{"formula": "orthorhombic ordered In₀.₂Ga₀.₈As(100)", "sg": "Imm2, No. 44", "case": "film 6.2 angstroms in thickness", "xc": "HSEsol", "computed band gap Eg [eV]": 0.92, "expt.": "In0.2Ga0.8As (alloy, F-43m): band gap = 1.13 eV (film, 300 K, direct, epitaxial single crystal on (100) GaAs, n = 1e17 to 1e18 cm-3, electroreflectance)"}
{"formula": "Te5Se", "sg": "C2", "xc": "HSE06@PBE", "computed band gap Eg [eV]": 0.66}
{"formula": "Ni2GeNb", "sg": "Pmmn", "xc": "PBEsol", "computed band gap Eg [eV]": 0.00}
{"formula": "orthorhombic SrZrO₃", "sg": "Imma, No. 74", "xc": "r2SCAN", "computed band gap Eg [eV]": 4.07}
{"formula": "tetragonal CeZnSbO(100)", "sg": "P4/nmm, No. 129", "case": "film 8.2 angstroms in thickness", "xc": "PBEsol", "computed band gap Eg [eV]": 0.00}
{"formula": "tetragonal SrCu₂B₂O₆", "sg": "I4/mcm, No. 140", "xc": "PBE", "remark": "not the ground state; doubtful", "computed band gap Eg [eV]": 0.19}
{"formula": "orthorhombic Ti₂CN(100)", "sg": "Pmmn, No. 59", "case": "film 7.5 angstroms in thickness", "xc": "PBEsol", "computed band gap Eg [eV]": 0.00}
{"formula": "monoclinic MnFeGaAs(001)", "sg": "P2₁, No. 4", "case": "film 14.0 angstroms in thickness", "xc": "LDA", "computed band gap Eg [eV]": 0.00}